Simulation summary

CrMnRb2S4 (Fddd) was studied in r2SCAN+rVV10, where its largest spin moment within a sphere equals 3.91 μB.

Within r2SCAN+rVV10, Cs3Bi2 (C2/c) is found to have an absorption of a small sphere in water (400 to 700 nm) of 6.7 μm²/μm³ and an absorption of a small sphere in water (700 to 1350 nm) of 3.0 μm²/μm³.